DFT results

elpasolite AlCs2F6K by r2SCAN -> theoretical density 4.257 g/cm³, average nearest-neighbor distance ⟨dNN⟩ 2.170 Å, lattice parameter a 8.861 Å, mean first-shell distance at the F site 1.826 Å
Nb2P5Ta (space group No. 36) by PET-OMat-S (machine-learned potential) -> atomic volume 19.0 Å3/atom
Hf4InAl (space group P-6m2) by HSE12 -> DOS within ~0.2 eV of EF 0.662 states/eV per atom, polycrystalline shear modulus in the Voigt-Reuss-Hill approximation 62.11 GPa, VRH-averaged elastic modulus E 158.3 GPa, C11 203.5 GPa, C12 112.0 GPa, C13 47.60 GPa
In2AlP2As (space group P-3m1) by PBEsol+SOC -> DOS within ~0.2 eV of EF 0.436 states/eV per atom
MoRu (space group No. 51), on the lattice of MoPt by MS-PBEl -> DOS within ~0.2 eV of EF 1.316 states/eV per atom
CuAl3P2Se2 (space group P-4m2), +2% biaxial strain in the (001) plane by PBEsol (remark: doubtful) -> relative permittivity εr (electronic contribution, averaged over directions) 8.399, directionally averaged long-wavelength refractive index 2.898
Co4NiPdY6 (space group No. 139), -1.2% uniaxial strain along [100] by r2SCAN -> lattice parameter c 20.41 Å, theoretical density 6.582 g/cm³, average nearest-neighbor distance ⟨dNN⟩ 2.909 Å, minimum first-shell distance around Pd 2.954 Å, longest Pd bond length in the first coordination shell 2.983 Å, average transverse strain 0.319 %
BaBiLi (space group No. 194), on the lattice of LiBaSb by HSE06 -> calculated minimum direct band gap 1.151 eV
MgHg2Se2Te (space group Imm2) by optB88-vdW+U -> atomic volume 31.3 Å3/atom
Ge5Sn (space group No. 44), +3% biaxial strain in the (010) plane by LDA -> softest optical mode frequency at q = 0 (negative if unstable) 67.13 cm-1
TaTi2Ru (space group P4/mmm) by WC -> DOS within ~0.2 eV of EF 0.901 states/eV per atom, ⟨vF⟩ 3.840 10⁵ m/s
Ba2CoGe (space group Cm) by PBEsol+DMFT -> largest persistent d-electron local moment in the paramagnet 0.360 μB, maximum equal-time d-shell moment 1.411 μB, m*/m_band 1.321
Sc2AlN3 (space group I4/mmm) by PBEsol -> calculated band-gap energy 0.17 eV
α-titanium, -1% uniaxial strain along [11-20] by HSE06 (remark: without LO-TO splitting) -> highest Γ-point phonon frequency 179 cm-1
Co2LaSn2Zr (space group No. 164), on the lattice of LaZrCo2Ge2 by r2SCAN -> DOS within ~0.2 eV of EF 0.503 states/eV per atom
AlNaSe2 (space group No. 166) by MACE-MPA-0 (machine-learned potential) -> softest optical mode frequency at q = 0 (negative if unstable) 104.2 cm-1
HfS2Se4Sn2 (space group No. 156) by rVV10 (remark: doubtful: two programs disagree under rVV10) -> reciprocal of the direction-averaged inverse hole effective mass 0.784 m_0
Al7As3P2Sb2 (space group No. 160) by PBEsol -> reciprocal of the direction-averaged inverse hole effective mass 0.272 m_0, polycrystalline shear modulus in the Voigt-Reuss-Hill approximation 36.97 GPa, VRH-averaged elastic modulus E 93.99 GPa, C11 124.0 GPa, C12 42.92 GPa
Mo2Co3Cu (space group R-3m) by PBEsol -> C13 168.2 GPa, C33 368.3 GPa, C44 121.7 GPa, largest local spin magnetic moment μ_spin 0.598 μB, νH 0.295, isotropic aggregate VP 6.457 km/s
S3Se2TeTi3 (space group No. 146), at 0.5 GPa by SOGGA11 -> calculated band-gap energy 0.00 eV
BeAg2GeS4 (space group I-42m) by PET-OMAD-S (machine-learned potential) -> bulk modulus B0 74 GPa
CSi5 (space group No. 187), -3% uniaxial strain along [1-100] by r2SCAN -> average transverse strain 0.617 %
BeCu2SnTe4 (space group I-4) by PET-OMat-S (machine-learned potential) -> polycrystalline shear modulus in the Voigt-Reuss-Hill approximation 23.06 GPa, VRH-averaged elastic modulus E 59.79 GPa, C11 68.32 GPa, C12 38.46 GPa, C13 39.44 GPa, C33 68.84 GPa
Pt2S3Se (space group Pm) by HSE06 -> calculated band-gap energy 0.91 eV